First-principles data

At the r2SCAN meta-GGA level, InZn₅Ba₅ (P-6m2) shows a formation enthalpy of -0.28 eV atom⁻¹.

According to HSE06 hybrid DFT, PdSr₂O₃ (Immm) has a formation enthalpy of -2.13 eV atom⁻¹.

At the r2SCAN meta-GGA level, CuCo₈Hf₃ (Cmcm) shows a formation enthalpy of -0.23 eV atom⁻¹.

At the r²SCAN+rVV10 level, TaKCl₆ (R-3) shows a formation enthalpy of -1.86 eV atom⁻¹.

According to r2SCAN meta-GGA, LaCs₃F₆ (C2/m) has a formation enthalpy of -3.52 eV atom⁻¹.

According to r2SCAN meta-GGA, AlZnSr (Pnma) has a formation enthalpy of -0.27 eV atom⁻¹.

At the r2SCAN meta-GGA level, HgPr₂Si₂ (P4/mbm) shows a formation enthalpy of -0.68 eV atom⁻¹.

At the r²SCAN+rVV10 level, CdGeTeO₆ (P312) shows a formation enthalpy of -1.51 eV atom⁻¹.

According to r2SCAN meta-GGA, Ba₃CoC₃N₃ (P6₃/m) has a formation enthalpy of -0.73 eV atom⁻¹.

At the r2SCAN meta-GGA level, BeGd₂Si₃ (Fmmm) shows a formation enthalpy of -0.70 eV atom⁻¹.

At the r2SCAN meta-GGA level, Hf₄GaN₃ (P6₃/mmc) shows a formation enthalpy of -1.56 eV atom⁻¹.

At the r2SCAN meta-GGA level, Ir₈MnAs₂₃ (Pm) shows a formation enthalpy of -0.43 eV atom⁻¹.